Simulation summary

Cu2GeTe3(121)/YScO3(110)
functional: r²SCAN+rVV10
remark: this method failed a lab check: work of separation
interfacial work of separation: 0.841 J m-2

Sr3Sn2O7(100)/SrSnO3(010)
functional: r²SCAN+rVV10
interfacial work of separation: 3.04 J m-2
shortest distance across the interface: 2.05 Å
interfacial dipole: -1.85 eV

amorphous Al2O3 with a ScTa overlayer
functional: DFT (r2SCAN)
remark: a learned potential made the glass
workfunction of the detached gate metal: 3.03 eV
work of separation with slabs frozen at the interface geometry: 3.93 J m-2

Ir(100) deposited on RuS2(100)
functional: r²SCAN+rVV10 with HSE06 band edges
remark: this method failed a lab check: a barrier's change between two metals on one substrate
electron barrier height: 0.500 eV
hole barrier height: 1.25 eV

TiSi2(010) (Cmcm)/Ca3SnO(100)
functional: r²SCAN+rVV10
shortest distance across the interface: 1.92 Å
interfacial dipole: 2.36 eV

I4/mcm Ta2B(001) on I4/mcm Ba3TiS5(001)
functional: r²SCAN+rVV10
remark: this method failed a lab check: work of separation
interfacial work of separation: 1.63 J m-2

Ti2CS [P63/mmc]
functional: DFT (r2SCAN)
net magnetic moment μ: 0.00 μB/atom

Ti4O5(001)/CsPbF3(100)
functional: r²SCAN+rVV10
shortest distance across the interface: 2.05 Å
interfacial dipole: 0.491 eV

Ta3N5(001)/As2Te3(100)
functional: r²SCAN+rVV10
interfacial work of separation: 0.656 J m-2
shortest distance across the interface: 3.05 Å
interfacial dipole: -0.0227 eV

Fm-3m Al(100) on I4/mmm Y2BiO2(001), fit 4
functional: r²SCAN+rVV10
interfacial work of separation: 2.22 J m-2
shortest distance across the interface: 2.99 Å
contact potential difference Φ(Al) − Φ(Y2BiO2): 0.222 eV

P-6m2 NbN(10-10) on Fd-3m ZnCr2O4(100)
functional: r²SCAN+rVV10
shortest distance across the interface: 1.88 Å
interfacial dipole: 0.375 eV

MgS(100)/rhombohedral Al2O3(11-23)
functional: r²SCAN+rVV10
interfacial work of separation: 1.41 J m-2
shortest distance across the interface: 2.01 Å
interfacial dipole: 1.10 eV

SrFI/GaTe van der Waals heterostructure
functional: r²SCAN+rVV10 with HSE06 band edges
conduction-band edge of SrFI above that of GaTe: 1.72 eV

I-42d AgGaTe2(110) on R-3 BaSnF6(01-12)
functional: r²SCAN+rVV10
interfacial work of separation: 0.266 J m-2
shortest distance across the interface: 2.02 Å
interfacial dipole: -0.250 eV

GaTe on MoSe2
functional: HSE06 with r²SCAN's spin-orbit shift
calculated E_g(MoSe2): 1.79 eV
calculated E_g(GaTe): 2.11 eV

NiO(100)/ZrOS(100) heterointerface
functional: r²SCAN+rVV10 with HSE06 band edges
valence-band edge of NiO above that of ZrOS: -0.472 eV
conduction-band edge of NiO above that of ZrOS: 0.674 eV

MgS0.5625Se0.4375/Cd0.5Mg0.5Se on InP(110)
functional: HSE06 + spin-orbit coupling
conduction-band edge of Cd0.5Mg0.5Se above that of MgS0.5625Se0.4375: -0.650 eV
valence-band edge of MgS0.5625Se0.4375 above that of Cd0.5Mg0.5Se: -0.685 eV
calculated E_g(MgS0.5625Se0.4375): 3.67 eV
calculated E_g(Cd0.5Mg0.5Se): 2.33 eV

amorphous ZrO2 with a Ti3Pb overlayer
functional: DFT (r2SCAN)
remark: a learned potential made the glass
workfunction of the detached gate metal: 3.58 eV
work of separation with slabs frozen at the interface geometry: 2.17 J m-2

HfTe5(010)/PoO2(111)
functional: r²SCAN+rVV10
shortest distance across the interface: 3.40 Å
interfacial dipole: -0.607 eV

Au(111) bonded to Al-terminated γ-LiAlO2-type LiAlO2(101)
functional: r²SCAN+rVV10
remark: this method failed a lab check: a work of adhesion's change between two substrates
interfacial work of separation: 0.910 J m-2
work of adhesion (capped at twice the metal surface energy): 0.911 J m-2
Young–Dupré contact angle: 105 degrees

amorphous HfSiO4 with a LuRu overlayer
functional: DFT (r2SCAN)
remark: a learned potential made the glass
workfunction of the detached gate metal: 2.86 eV
work of separation with slabs frozen at the interface geometry: 2.18 J m-2

Fm-3m Pt(111) on I4/mcm CuAl2(110)
functional: r²SCAN+rVV10
interfacial work of separation: 5.05 J m-2
shortest distance across the interface: 2.45 Å
contact potential difference Φ(Pt) − Φ(CuAl2): 1.32 eV

Fdd2 Ag2O3(010) on R-3c LaAlO3(11-20), fit 2
functional: r²SCAN+rVV10
interfacial work of separation: 2.16 J m-2
shortest distance across the interface: 1.97 Å
interfacial dipole: 0.186 eV

Zr4N3 [C2/m, No. 12]
functional: DFT (r2SCAN)
volumetric mass density: 6.97 g/cm³
energy above the convex hull of competing phases: 1 meV per atom
atomisation energy per atom: 7.01 eV per atom
density of states at the Fermi level: 0.36 per eV per atom